DFT results

clausthalite (lead monoselenide) by GGA-PBEsol → calculated E$_{LUMO}$ − E$_{HOMO}$ 0.174 eV, calculated max. energy gap near E$_{F}$ 0.331 eV; vs measured: band gap 0.28 eV (direct)